Simulation summary

## C₁₄H₁₂ClNO₂ (P1̄)
HSE results
calculated band gap: 4.08 eV